First-principles data

MACE-MPA-0 (machine-learned potential) gives BiO6Pb2Sc [#225] a ΔEf of -1.72 eV per atom.
PET-MAD-S 1.6 (machine-learned potential) gives Rb4PtPdF12 [R-3m] a ΔEf of -2.39 eV per atom.
GGA-PBE gives IrCu2 [I4/mmm] a ΔEf of 0.14 eV per atom.
GGA-PBE gives CsLaO7Sb2 [#123] a ΔEf of -1.92 eV per atom.
GGA-PBE predicts that GaInLu2Se6 [#164] has a ΔEf of -0.87 eV per atom.
r²SCAN predicts that a freestanding sheet of GeSb2Se2Te2 (remark: doubtful: it includes the strain energy of another functional's geometry) has a ΔEf of -0.14 eV per atom.
r2SCAN+rVV10 gives GeSe (germanium selenide) [#194] (remark: doubtful: it includes the strain energy of another functional's geometry) a ΔEf of -0.06 eV per atom. As measured, GeSe (Pnma) has a formation enthalpy of -50.3 kJ/mol (298.15 K, fluorine combustion calorimetry).
MACE-MPA-0 (machine-learned potential) gives GeIn2O7Si [#12] (C2/m configuration, 0% heteroatomic pairs) a ΔEf of -2.10 eV per atom.
GGA-PBEsol gives As3Nb5P3Ta [#8] a ΔEf of -0.91 eV per atom.
r²SCAN predicts that BaSrTa2O6 [P4/mmm] has a ΔEf of -3.13 eV per atom.
PBE+U predicts that Ca2O6Tl3V [#70] has a ΔEf of -2.08 eV per atom.
PET-OMAD-S+D3(BJ) (machine-learned potential) predicts that AlAsGaSb [#160] has a ΔEf of -0.17 eV per atom.
GGA-PBE predicts that AlP5Sb4 [#160] has a ΔEf of 0.06 eV per atom.
GGA-PBE predicts that orthorhombic perovskite cadmium metastannate has a ΔEf of -1.28 eV per atom.
GGA-PBE gives La2O3 (lanthana) [#191] (remark: doubtful: it includes the strain energy of another functional's geometry) a ΔEf of -3.24 eV per atom. When La2O3 (A-type, P-3m1) is measured, the formation enthalpy is -1794 kJ/mol.
PET-OMat-S (machine-learned potential) gives ReS4W [#187] (remark: doubtful: it includes the strain energy of another functional's geometry) a ΔEf of -0.54 eV per atom.